When Ge2LaPtSn (#107) is calculated with r2SCAN-L, the V/N is 22 Å^3/atom.
We ran BLYP on Ag2F8LaSc (#139) and found that its Voigt–Reuss–Hill shear modulus is 28.23 GPa, its Young's modulus (Voigt–Reuss–Hill average) is 76.15 GPa, its highest zone-center phonon frequency of the computed cell is 445.4 cm^-1, its Poisson's ratio (Voigt–Reuss–Hill average) is 0.348, its longitudinal wave speed cL in a polycrystal is 4.900 km s⁻¹ and its S-wave velocity of the polycrystalline material is 2.363 km s⁻¹.
When BaP3 (#12) is calculated with GLLB-SC, the calculated minimum direct band gap is 1.596 eV.
We ran Hartree-Fock on Pb2Sb2O7 (lead pyroantimonate) (#12) (remark: without LO-TO splitting) and found that its ω_max(Γ) is 916 cm^-1.
We ran PBEsol on MnV8W3 (#115) and found that its V/N is 14 Å^3/atom.
We ran SevenNet-l3i5 (machine-learned potential) on CdMgO5Zn3 (#44) (remark: without LO-TO splitting) and found that its ω_max(Γ) is 551 cm^-1.
We ran HSE06 on CaGa2NiRu (#119) and found that its C33 is 127.2 GPa, its C44 is 35.77 GPa, its Poisson's ratio (Voigt–Reuss–Hill average) is 0.285, its longitudinal wave speed cL in a polycrystal is 4.745 km s⁻¹, its S-wave velocity of the polycrystalline material is 2.601 km s⁻¹ and its Debye characteristic temperature from elastic data is 331.4 K.
When ZrNi2Si2 (I4/mmm) is calculated with PBEsol, the product of resistivity and electron mean free path along the c direction is 7.108 10⁻¹⁶ Ω m².
We ran RS-DDH on Mg3O8Si2Zn (#8) and found that its calculated minimum direct band gap is 7.066 eV.
We ran PBEsol on Ca3Fe2O9Pb (#164) and found that its lowest ω_opt(Γ) (< 0 if imaginary) is -187.3 cm^-1.
When PdSiTe (F-43m) (on the lattice of PdGeTe) is calculated with PBEsol, the mean nearest-neighbour distance is 2.753 angstrom and the ⟨d⟩ from the Si site to its 4 NNs is 2.753 angstrom.
When paramontroseite vanadium(IV) oxide (+5.4% shear, axes [001] and [100]) is calculated with HSE06, the maximum spin magnetic moment on a single atom is 0.889 Bohr magnetons, the E_strained − E_unstrained is 4.613 meV atom⁻¹ and the shear component of the stress tensor is 2.554 GPa.
We ran SevenNet-0 (machine-learned potential) on As2NiPt (#164) and found that its C44 is 10.96 GPa, its Poisson's ratio (Voigt–Reuss–Hill average) is 0.448, its longitudinal wave speed cL in a polycrystal is 3.948 km s⁻¹, its S-wave velocity of the polycrystalline material is 1.208 km s⁻¹ and its Debye characteristic temperature from elastic data is 161.8 K.
When CsLaSe2 (#166) is calculated with vdW-DF-C09, the formation energy per atom is -2.0 eV/atom.
We ran HSE06 on Al2CaGaPt (#107) and found that its formation energy per atom is -0.8 eV/atom.
When GaInLi2Se4 (#82) (at a pressure of 3 GPa) is calculated with r2SCAN+D4, the relative permittivity εr (electronic contribution, averaged over directions) is 5.446, the polarization-averaged long-wavelength refractive index is 2.334 and the double refraction (ne − no) is 0.066.